First-principles data

Formula & Space group & Functional & Magnetization M [μB per atom] \\
\hline
K2Pt2Bi & Immm & r2SCAN & 0.00 \\
AsNiTa & No. 62 & r2SCAN & 0.00 \\
Ni2ZnGa2Bi & P-3m1 & PBE & 0.00 \\
Ag₂BrCl₉Cs₂La₂ & No. 5 & r2SCAN & 0.00 \\
cotunnite-type Br₂Pb & - & optB86b-vdW & 0.00 \\
SnNbS2 & P63/mmc & r2SCAN+rVV10 & 0.00 \\
CsBiF6 & R-3 & r2SCAN & 0.00 \\
As₃CaRh₄ & No. 123 & r2SCAN & 0.00 \\
Ge₂Pd₂U & No. 139 & r2SCAN & 0.00 \\
NaZnN & I4/mmm & r2SCAN & 0.00 \\
AgSeTl & No. 129 & r2SCAN+rVV10 & 0.00 \\
PbFCl-type CaBrF & P4/nmm & HSE06 & 0.00 \\
YZr & Pm-3m & PBE & 0.00 \\
Rb2KAu2Cl & P-3m1 & r2SCAN & 0.00 \\
Li4P2Se6 & C2/m & r2SCAN+D4 & 0.00 \\
BiCu₇Sn & No. 129 & r2SCAN & 0.00 \\